Computed values

Calculations on BeCd3S4 (space group I-42m, tetragonal) with r2SCAN+rVV10 yield a formation energy per atom of -0.88 eV atom⁻¹.

In experiments on Al2CdSe4 (I-4), the bulk modulus is 52.1 GPa (tetragonal, chalcopyrite type, Birch-Murnaghan fit). With r2SCAN+rVV10, we obtain for thiogallate-type Al2CdSe4 a B0 of 41 GPa.

Calculations on ZnMg3Te4 (space group P-43m, cubic) (temperature: 300) with DFT (PBEsol) yield a phonon thermal conductivity κph in the best heat-conducting direction at room temperature (Boltzmann transport, PBEsol functional) of 8.32 W/(m K), an orientation-averaged κph at room temperature with all elements monoisotopic, from PBEsol Boltzmann transport of 8.58 W/(m K), a four-phonon scattering fraction for heat-carrying phonons at room temperature (BTE, PBEsol) of 20.7 %, a PBEsol BTE phonon MFP at 50% thermal conductivity accumulation at room temperature of 186.1 nm, an a-axis lattice thermal conductivity at room temperature (BTE, PBEsol) of 8.32 W/(m K) and a κL along b at room temperature (BTE, PBEsol) of 8.32 W/(m K).

Calculations on IrEr7I12 (space group R-3, rhombohedral) with hybrid DFT (HSE06) (remark: 4f levels left out) yield a calculated Eg^dir of 0.95 eV.

With hybrid DFT (HSE06), we obtain for GaP3O9 (space group Cc, monoclinic) a calculated Eg of 7.26 eV.

Calculations on Cu3AsS4 (space group P-43m, cubic) with hybrid DFT (HSE06) yield an ε∞ of 8.76, a lowest optical phonon frequency ω_opt(Γ) of 65 1/cm and a frequency of the highest optical mode at the Γ point (LO–TO splitting included) of 373 1/cm.

With DFT (r2SCAN), we obtain for the (331) surface of PdCu7 (space group Fm-3m) a surface energy of 1.77 J/m2.

With DFT (r2SCAN), we obtain for Sc3GeSe2 (space group Immm, orthorhombic) a net magnetic moment μ of 0.00 μ_B/atom.